Calculated properties

Calculations on an In vacancy near the interface of pseudomorphic In0.5Ga0.5As on InP(001) (2.2 Å into the In0.5Ga0.5As from interface 1, at a site bonded to 4 As) with HISS (remark: one site in one model; one charge is only metastable; the defect moves or rebonds away from this site; not converged with the cell's size; the same calculation in HSE06 missed its lab check) yield a defect transition level (+1/0) above EV of In₀.₅Ga₀.₅As of 0.94 eV.